Computed values

tetragonal Al₂Mo₂AgCu₃ in P4mm was studied in PET-OMat-S (machine-learned potential), where its ΔEf equals -0.01 eV/atom. YScTl2S4 in P2/m was studied in DFT-HSE06, where its calculated VBM–CBM gap equals 1.50 eV. tetragonal TaVIr₂ in P4/mmm (P4/mmm ordering, 100% unlike pairs) was studied in DFT-r2SCAN, where its average DOS within approximately ±0.4 eV of the Fermi level equals 0.923 states/eV per atom. Within DFT (LDA), monoclinic Sr₃Al₂Sn₄ in C2/m is found to have a ΔEf of -0.59 eV/atom. cubic TiS2 in Fd-3m (-0.8% uniaxial strain along [001]) was studied in GFN1-xTB (tight binding), where its calculated VBM–CBM gap equals 0.26 eV. In the lab, unstrained TiS2 (CdI2 type, P-3m1) shows a band gap of 0.3 eV (single crystal). orthorhombic C₃H₅Br₅NNb in Pna2₁ was studied in r²SCAN+D3(BJ), where its wavenumber of the lowest-lying optical phonon at the Brillouin zone centre (negative if imaginary) equals 10.05 cm⁻¹. orthorhombic AlNbO₄ in P2₁2₁2 (+1% equibiaxial strain in (100)) was studied in DFT-PBEsol, where its distance from aluminum to the furthest atom in its first coordination sphere equals 1.995 Å and its εzz (z normal to the (100) plane) equals -1.035 %. MoNiAg2Al6 in Amm2 was studied in DFT-PBEsol, where its volume per atom equals 14.8 Å3/atom. Within r²SCAN+D3(BJ), NbW2S3Te3 in Cm (+1.2% biaxial strain in the (100) plane) is found to have a volume per atom of 22.9 Å3/atom. LiSbS2 in Pnma was studied in rev-vdW-DF2, where its median energy of optical excitations equals 3.930 eV. Within WC, orthorhombic BaSr₂FeO₅ in Immm (ferromagnetic order) (remark: doubtful: the k-mesh, or the interpolation on it, may be too coarse) is found to have a maximum local spin moment of 2.389 Bohr magnetons. Within PET-OMat-S (machine-learned potential), TiMo2Ni in R-3m (remark: without LO-TO splitting) is found to have a highest optical phonon frequency at Γ of 259 cm⁻¹. Within DFT-PBEsol, monoclinic RbRuS₂ in C2/c (remark: doubtful: the average over energy may be far from the value at the Fermi level itself, and can even change the other way) is found to have an average DOS within approximately ±0.2 eV of the Fermi level of 0.672 states/eV per atom. tetragonal Mn₂FePt₂CoAl₂ in P4̄m2 was studied in DFT-r2SCAN (remark: doubtful), where its volume per atom equals 13.5 Å3/atom. Within PET-OMat-S (machine-learned potential), rhombohedral Fe₄ZnGa₃ in R3̄m (uniaxial strain ε = -2.4% along [11̄00]) is found to have a total energy per atom referenced to zero strain of -11.06 meV atom⁻¹ and a uniaxial tensile stress (negative in compression) of 1.098 GPa. monoclinic Y₂Al₃Si₂ in C2/m ((100)-plane biaxial strain: -3.6%, cell clamped out of plane) was studied in HISS, where its calculated VBM–CBM gap equals 0.00 eV. trigonal CrMoSi₂C₄ in P3m1 was studied in DFT-PBEsol, where its total magnetic moment per atom equals 0.14 μB/atom. Ce2CuRuSi2 in P-4m2 was studied in PBEsol+SOC (remark: doubtful: the run may have ended in a false, metastable or unconverged electronic or spin state), where its total magnetic moment per atom equals 0.22 μB/atom. Within HSE06+D3, trigonal Zn₃SiSe₂F₆ in P3̄m1 (keeping the Zn₃SiS₂F₆ lattice) is found to have a calculated VBM–CBM gap of 4.24 eV. Within DFT-PBEsol, LiNbRhIn in F-43m is found to have a ΔEf of -0.39 eV/atom. Within rVV10, InGaSeTe in R3m is found to have a ΔEf of -0.38 eV/atom. Within DFT-r2SCAN, triclinic CuWO4 in P-1 (+2.4% biaxial strain in the (001) plane, other dimensions held) is found to have an average DOS within approximately ±0.4 eV of the Fermi level of 0.368 states/eV per atom, a total energy per atom referenced to zero strain of 12.22 meV atom⁻¹ and an average in-plane stress (σxx + σyy)/2 (tensile > 0) of 7.302 GPa. Within rev-vdW-DF2, SrBi2O4 in C2/m (-1% biaxial strain in the (100) plane) is found to have a total energy per atom referenced to zero strain of 1.165 meV atom⁻¹ and an average in-plane stress (σxx + σyy)/2 (tensile > 0) of -0.794 GPa. Within DFT (LDA), orthorhombic PbHgS₂ in Amm2 (external pressure of 4 GPa) is found to have an average DOS within approximately ±0.2 eV of the Fermi level of 0.213 states/eV per atom and a Fermi velocity averaged over the Fermi surface of 5.385 10⁵ m/s.